Within r²SCAN, Fe4Ga8Sc in I4/mmm is found to have a heat of formation of -0.22 eV atom⁻¹.
Within r²SCAN, RbCO2N4 in C2/c is found to have a heat of formation of -0.17 eV atom⁻¹.
Within r²SCAN, InMg3Sc2 in Fmmm is found to have a heat of formation of -0.18 eV atom⁻¹.
Within r²SCAN, Sc3GaB4 in Pmmm is found to have a heat of formation of -0.78 eV atom⁻¹.
Ir4La3Zn4 in Immm was studied in r²SCAN, where its heat of formation equals -0.59 eV atom⁻¹.
Within r²SCAN, HfMnRhTi in F-43m is found to have a heat of formation of -0.48 eV atom⁻¹.
Within r²SCAN, Ba2O6SbZn in R-3m is found to have a heat of formation of -2.14 eV atom⁻¹.
Within r²SCAN, Ir2RhY3Zn3 in P-62m is found to have a heat of formation of -0.74 eV atom⁻¹.
Within r2SCAN+rVV10, C10H16Br6In2P2 in Pm is found to have a heat of formation of -0.31 eV atom⁻¹.
K2PtH6 (potassium hexahydridoplatinate) in Fm-3m was studied in r²SCAN, where its heat of formation equals -0.48 eV atom⁻¹.
Y4ZnSe3 in Pm-3m was studied in r²SCAN, where its heat of formation equals -1.62 eV atom⁻¹.
Within r²SCAN, EuIr2Pa in Pmmn is found to have a heat of formation of -0.82 eV atom⁻¹.
Al3AuY2 in Cm was studied in r²SCAN, where its heat of formation equals -0.70 eV atom⁻¹.
Within r²SCAN, Ge3Pd4SnSr2 in P-4m2 is found to have a heat of formation of -0.71 eV atom⁻¹.
K3Se8Sm3Th in R-3m was studied in r2SCAN+rVV10, where its heat of formation equals -2.02 eV atom⁻¹.
SnNbF6 in C2/m was studied in r²SCAN, where its heat of formation equals -2.87 eV atom⁻¹.
Within r2SCAN+rVV10, BiBr6CsCu in P1 is found to have a heat of formation of -0.95 eV atom⁻¹.
AlRhSc2 in P4/mmm was studied in r²SCAN, where its heat of formation equals -0.73 eV atom⁻¹.
Within r²SCAN, BaO6SbSrY in P222 is found to have a heat of formation of -2.93 eV atom⁻¹.
Within r²SCAN, Ca4SnP in P4/mmm is found to have a heat of formation of -0.88 eV atom⁻¹.
Within r2SCAN+U, Ni7O21Sr9 in P1 is found to have a heat of formation of -2.06 eV atom⁻¹.
Within r2SCAN+U, F6FrTiV in Imma is found to have a heat of formation of -3.36 eV atom⁻¹.
CeF8V2 in C2/m was studied in r2SCAN+U, where its heat of formation equals -3.49 eV atom⁻¹.
Within r²SCAN, Ta2V3Si4 in P21/c is found to have a heat of formation of -0.60 eV atom⁻¹.